Computed values

[DFT (r2SCAN)] Pb4SnS3Se2 [Cm]: unit cell dimension a = 14.14 Å, cell parameter along the b axis = 4.261 Å, cell parameter along the c axis = 10.48 Å
[DFT (r2SCAN)] cubic Rb2OsF6 [Fm-3m, no. 225]: unit cell dimension a = 8.597 Å
[DFT (r2SCAN)] LiNbO3-type ZnSnO3 [R3c, no. 161], Be replacing Zn, 1 in 8: unit cell dimension a = 5.224 Å, cell parameter along the c axis = 14.11 Å, average of the 3 shortest interatomic distances from the doping site = 1.621 Å, ΔV_atom/V_atom = -1.065 %
[hybrid DFT (HSE06)] calcium titanate-type MgAl2O4, P replacing Mg, 1 in 10: unit cell dimension a = 2.778 Å, cell parameter along the b axis = 9.190 Å, cell parameter along the c axis = 9.452 Å, average of the 6 shortest interatomic distances from the doping site = 2.283 Å, ΔV_atom/V_atom = 1.562 %
[DFT (r2SCAN)] orthorhombic SrPb3Te4 [Cmmm, no. 65]: unit cell dimension a = 9.322 Å, cell parameter along the b axis = 13.18 Å, cell parameter along the c axis = 4.653 Å
[DFT (r2SCAN)] triclinic ordered BeGeP0.5Sb0.5As [P1, no. 1]: unit cell dimension a = 6.685 Å, cell parameter along the b axis = 6.692 Å, cell parameter along the c axis = 7.757 Å, calculated density = 4.714 g/cm3, ⟨dNN⟩ = 2.277 Å, mean nearest-neighbour (NN) distance of germanium for a coordination number of 4 = 2.471 Å
[DFT (PBEsol)] hexagonal Zr2VFe3 [P63/mmc, no. 194]: unit cell dimension a = 5.016 Å, cell parameter along the c axis = 7.748 Å
[DFT (r2SCAN)] orthorhombic CaCu2O3 [Pmmn, no. 59], N replacing O (4-fold site), 1 in 24: unit cell dimension a = 4.071 Å, cell parameter along the b axis = 10.17 Å, cell parameter along the c axis = 3.549 Å, average of the 2 shortest interatomic distances from the doping site = 1.824 Å, ΔV_atom/V_atom = 0.271 %